DFT results

spinel Si3N4 was studied in DFT (PBEsol) (remark: doubtful: it includes the strain energy of another functional's geometry), where its energy relative to the P63/m phase equals 78.93 meV atom⁻¹.